Computed values

[r²SCAN+D3(BJ)-ATM] Cu2HgSnTe4 (I-42m, no. 121), Mo dopant on a Hg site, site fraction 1/4 (remark: doubtful: the moment doesn't fit the electron count, so bands are partly filled on this k-mesh): total magnetic moment per cell = 1.521 μB, maximum local spin moment = 1.089 μB
[GW (G0W0 from r²SCAN)] Al5GaP5As (P1): computed energy gap = 2.40 eV
[r2SCAN meta-GGA] Ba2CaAu (R3m), neutral Ba interstitial, 28-atom cell (remark: doubtful: the cell, or its vacuum, may be too small for this result): maximum change in position of a host atom = 2.057 Å
[r2SCAN meta-GGA] ordered Ta0.5Nb0.5W (P4/mmm, no. 123), Zr dopant on a Nb site, site fraction 1/8: electronic DOS in a window of about ±0.4 eV centered on the Fermi energy = 0.790 states/eV per atom
[HSE06 hybrid DFT] TbNi2B2C (I4/mmm, no. 139): magnetic moment = 1.08 μB per atom
[r²SCAN+rVV10] Zr2WTiTe8 (C2/m, no. 12), 2D slab, 1 layer thick (remark: doubtful: it includes the strain energy of another functional's geometry): E_form = -0.56 eV atom⁻¹
[r2SCAN meta-GGA] TaSi2C3 (P3m1, no. 156), (11-20) face, thickness t = 8.5 Å: computed energy gap = 0.00 eV
[HSE12] Y3PdAuAgIn3 (P3, no. 143): electronic DOS in a window of about ±0.4 eV centered on the Fermi energy = 0.335 states/eV per atom
[HSE06 hybrid DFT] BaGa3Al4 (P4/mmm, no. 123), La dopant on a Ba site, site fraction 1/4: electronic DOS in a window of about ±0.4 eV centered on the Fermi energy = 0.237 states/eV per atom
[HSE06 hybrid DFT] TlCdSbCl6 (P312), (11-20) surface, 3.4 Å film: computed lowest direct band-gap energy E_dir = 3.238 eV
[HSE06 hybrid DFT] Ga5N2As2Sb (R3m), Si substituting for As (site 1 of 2), 1 in 8 (remark: doubtful): total magnetic moment per cell = 0.000 μB, maximum local spin moment = 0.000 μB
[DFT (PBEsol)] Sr2MnO3Cl (P4/nmm, no. 129), (100) face, thickness t = 7.7 Å: computed energy gap = 0.21 eV
[HSE06 hybrid DFT] FeCo4Al3 (P4/mmm, no. 123), (110) face, thickness t = 4.0 Å (remark: doubtful): work function = 4.28 eV
[PET-OMat-S (machine-learned potential)] ordered TiIn0.8Ga0.2 (P4/mmm, no. 123): average volume per atom = 18.5 A^3/atom
[r2SCAN meta-GGA] MgCo2P2 (I4/mmm, no. 139), Sr dopant on a Mg site, site fraction 1/5: substitution energy E_sub = -0.79 eV
[HSE06 hybrid DFT] MgCd2O3 (Cmc21, no. 36): average volume per atom = 14.6 A^3/atom